DFT results

a-SiO2 at a surface coverage of 4.1 OH/nm², reaction O-H* + O-SiMe(OMe)2* → (O)2SiMe(OMe)* + MeOH (later ligand exchange; following O-H* + SiMe(OMe)3 → O-SiMe(OMe)2* + MeOH; the grafted Si is bonded to one O of the surface), 1.45 nm² cell / r²SCAN+rVV10 (remark: one patch of a glass that a learned potential made; charges from the smooth valence density) / net Bader charge of the reacting Si at the TS 3.12 e